First-principles data

compound; system; theory; remark; lower limit of the log₁₀ uptake-rate ratio, Cu(111) to H-terminated cristobalite, at 150 °C; lower limit of the log₁₀ uptake-rate ratio, Cu(111) to H-terminated cristobalite, at 250 °C; lower limit of the log₁₀ uptake-rate ratio, Cu(111) to H-terminated cristobalite, at 350 °C; upper limit of log10[r(Cu(111))/r(H-terminated cristobalite)] at 150 °C; upper limit of log10[r(Cu(111))/r(H-terminated cristobalite)] at 250 °C; upper limit of log10[r(Cu(111))/r(H-terminated cristobalite)] at 350 °C
bare Cu(111) versus α-cristobalite SiO2(101) with 4.9 Si-H per nm²; initial uptake of tetrakis(ethylmethylamido)hafnium with no inhibitor, precursor at 10 Pa; transition-state theory on optB88-vdW//r2SCAN+rVV10 (no better than guessing on published processes); "r2SCAN+rVV10 missed its lab check on sticking probabilities; first steps on ideal surfaces, not a film's selectivity; the limits are for a further step that takes 1 s or no time; this approach missed its lab check on selectivity; uptake on Cu(111) may be too high"; 7.7; 8.1; 8.1; 14.9; 14.0; 13.0